DFT results

Within r²SCAN, trigonal CaPb₂S₃ [P3̄m1] is found to have a volume of 25.6 Å3/atom.
Within PET-OMAD-S+D3(BJ) (machine-learned potential), hexagonal OsO₂F₄ [P6₁] (biaxial ε∥ = +0.5%, (0001) plane) is found to have a volume of 14.3 Å3/atom.
Within MACE-MPA-0 (machine-learned potential), VFe4AlSi2 [R-3m] (R-3m order with 100% unlike pairs) is found to have a volume of 10.9 Å3/atom.
Within r²SCAN, rhombohedral CdHgS₂ [R3m] (biaxial ε∥ = +0.75%, (101̄0) plane) is found to have a volume of 25.9 Å3/atom.
orthorhombic HgCd₂SSe₂ [Imm2] was studied in PET-OMat-S (machine-learned potential), where its volume equals 28.9 Å3/atom.
Within DFT-LDA, YAu4Ag2 [I4/mmm] is found to have a volume of 18.2 Å3/atom.
tetragonal CoFePtNi [P4mm] was studied in r²SCAN, where its volume equals 12.5 Å3/atom.
tetragonal VPd₇ [I4/mmm] (biaxial ε∥ = +3%, (110) plane) was studied in r²SCAN, where its volume equals 15.2 Å3/atom.
Within GGA-PBEsol, Na2MnSiSe4 [P-4] (-0.5% biaxial strain in the (100) plane) is found to have a volume of 25.3 Å3/atom.
LaY3Ag2 [P4/mmm] (+1.2% uniaxial strain along [110]) was studied in r²SCAN+SOC, where its volume equals 27.9 Å3/atom.
triclinic Zn₃SnHg₂S₆ [P1] was studied in PBEsol0, where its volume equals 22.8 Å3/atom.
Within GGA-PBEsol, rhombohedral Sn₅S₂Se₂Te [R3m] (remark: doubtful: this method may have relaxed the cell to another structure than the given one) is found to have a volume of 26.1 Å3/atom.